beta-Si3N4 in P63/m, vacancy of N, on the N site with 3 Si neighbours at a mean 1.73 Å, net spin 0 μB at charge +1 and 1 μB at charge 0 by HSE06 hybrid DFT → donor level (+1/0) above E_v 2.85 eV, donor level (+1/0) below E_c 2.92 eV
monoclinic hafnia in #14, point defect As_Hf, lowest-energy structure taken separately for each charge by DD-r²SCAN (remark: not checked against measurements) → transition level (+1/−1) above E_v 2.83 eV, pressure coefficient of the (+1/-1) transition level relative to the valence band maximum 39 meV/GPa, pressure coefficient of the depth of the (+1/-1) charge transition level below the conduction band edge -31 meV/GPa
Cu substituting for S in free-standing monolayer 2H-MoS2 by rev-vdW-DF2 (remark: such values missed their lab check) → donor level (+1/0) above E_v 0.55 eV, donor level (+1/0) below E_c 1.18 eV, absolute (+1/0) transition level (vacuum level = 0) -5.61 eV, acceptor level (0/−1) above E_v 1.53 eV, acceptor level (0/−1) below E_c 0.19 eV, absolute (0/-1) transition level (vacuum level = 0) -4.63 eV
rhombohedral germanium telluride, point defect Y_Ge by r²SCAN+rVV10 with HSE06 band edges + a hydrogenic model with r²SCAN's band mass (remark: spin-orbit coupling matters here, and is left out; this method missed its lab check) → donor level (+1/0) above E_v 0.72 eV, donor level (+1/0) below E_c 0.00 eV
cubic yttria in #206, point defect As_Y, lattice site of multiplicity 8 and Wyckoff letter a, bonded to 6 O, bond lengths averaging 2.28 Å by G0W0@r²SCAN + r²SCAN relaxation energies (remark: the host's gap may be too narrow; not converged with the cell's size; not checked against measurements) → transition level (+2/0) above E_v 2.73 eV, transition level (0/−2) above E_v 4.76 eV
4H-silicon carbide in #186, V_Si–V_C center, at the hexagonal Si site and the quasi-cubic C site, total magnetic moment 2 μB (charge 0) and 1 μB (charge -1), metastable state of charge -1 by r2SCAN meta-GGA (remark: the spin is unsure; this method missed its lab check) → acceptor level (0/−1) above E_v 1.62 eV, acceptor level (0/−1) below E_c 0.98 eV
2H-tungsten disulfide, point defect Ce_W by G0W0@r²SCAN + r²SCAN+rVV10 relaxation energies (remark: not converged with the cell's size; less sure for a partly filled d or f shell; a lower state may be missing; not checked against measurements) → acceptor level (0/−1) above E_v 0.34 eV
monoclinic InGaZnO4 (IGZO) in #10, point defect Li_Zn, ordered cation arrangement, most stable geometry at each charge q by HSEsol (remark: not checked against measurements) → acceptor level (0/−1) above E_v 0.50 eV, pressure coefficient of the (0/-1) transition level relative to the valence band maximum -17 meV/GPa, pressure coefficient of the depth of the (0/-1) charge transition level below the conduction band edge 40 meV/GPa